CoMn2Ni in Pmmm, orthorhombic, (001) biaxial strain, ε = -2% by DFT-PBEsol → first-shell Mn bond distance (max.) 2.527 Å, εzz (z normal to the (001) plane) 1.279 %